Calculated properties

Calculations on CuPt-ordered GaSb₀.₅As₀.₅ in R3m, rhombohedral with LDA yield an electronic DOS in a window of about ±0.4 eV centered on the Fermi energy of 0.054 states/eV per atom.

Calculations on TaSbNb₂C₂S₂ in Pmn2₁, orthorhombic (periodic 2/2 multilayer) with SevenNet-0 (machine-learned potential) yield a formation energy from the elements of -0.21 eV atom⁻¹.

Calculations on ferroelectric LiTaO₃ with PW91 yield a calculated energy band gap of 3.77 eV. Measurements on it find a band gap of 4.7 eV.

Calculations on a two-dimensional crystal of Tl₂O (double layer, interlayer rotation 180°, Tl–Tl eclipsed across the interface) with PBE+D3(BJ) yield an E_vac − E_CBM of 4.01 eV.